At the r2SCAN level, TaRu7 (P-6m2) shows a net magnetic moment μ of 0.00 Bohr magnetons per atom.